{"formula": "Sb4Se5S", "sg": "R-3m", "xc": "r2SCAN+rVV10", "average volume per atom [Å3/atom]": 26.7}
{"formula": "MgAl3SiP5", "sg": "P1", "xc": "r2SCAN", "formation energy per atom [eV atom⁻¹]": -0.65}
{"formula": "CaB₃C", "sg": "#127", "case": "start: r²SCAN", "xc": "G0W0 from r2SCAN", "G0W0 electron lifetime at 2 eV [fs]": 7.7, "G0W0 electron inelastic mean free path at 2 eV [nm]": 5.3, "G0W0 hole lifetime at 2 eV [fs]": 6.2, "G0W0 hole inelastic mean free path at 2 eV [nm]": 2.5, "G0W0 electron inelastic mean free path at 5 eV [nm]": 0.8}
{"formula": "Sr₂Si₅N₈", "sg": "#31", "xc": "r2SCAN", "formation energy per atom [eV atom⁻¹]": -1.39}
{"formula": "CaGaC3", "sg": "P6/mmm", "xc": "PBEsol", "room-temperature resistivity [uOhm cm]": 15.9}
{"formula": "Sc₂Tc₃Rh", "sg": "#194", "xc": "r2SCAN", "average volume per atom [Å3/atom]": 16.6}
{"formula": "CsB₂AsO₆", "sg": "#33", "xc": "r2SCAN", "crystal density [g/cm³]": 3.46, "signed distance to the hull of all other phases (positive above) [meV per atom]": 11, "cohesive energy Ec [eV atom⁻¹]": 5.42}
{"formula": "LiCaSbSiO₆(102) slab", "sg": "#86", "xc": "r2SCAN", "remark": "may be polar", "surface energy σ [J/m2]": 1.36}
{"formula": "KBaYWO6", "sg": "P42/mmc", "xc": "r2SCAN+rVV10", "shear modulus G [GPa]": 87, "Young's modulus (Y) [GPa]": 220}
{"formula": "NaBaBi", "sg": "P-62m", "xc": "r2SCAN+rVV10", "formation energy per atom [eV atom⁻¹]": -0.97}
{"formula": "ScAu4", "sg": "I4/m", "xc": "r2SCAN", "average volume per atom [Å3/atom]": 17.7}
{"formula": "Li₆Cd₅SnSb₄", "sg": "#82", "xc": "r2SCAN+rVV10, with independent particles", "k (film, λ = 365 nm)": 2.69, "365 nm refractive index (RI) of the film": 3.28}